Formula  Space group  System  Theory  Remark  Result
Si (silicon)  Fd-3m  substitutional V on the Si site at the 30° Shockley partial dislocation, Burgers vector 1/6⟨112⟩, line along ⟨110⟩, glide plane (111), core structure: glide set, with its core atoms paired along the line, one defect per 15.4 Å of line  r2SCAN  -  nearest-neighbour distance of V in the bulk, charge state -1 2.43 Å; Lowdin charge of V, bulk defect in charge state -1 0.72 e; Hirshfeld μ(V), bulk site, charge state -1 1.90 μB
vanadium interstitial in amorphous SiO2  -  total cell charge +2, mean over cells of the lowest-energy site  r2SCAN  this method missed its lab check; a learned potential made the glass  separation of the vanadium atom from its closest neighbor 2.09 Å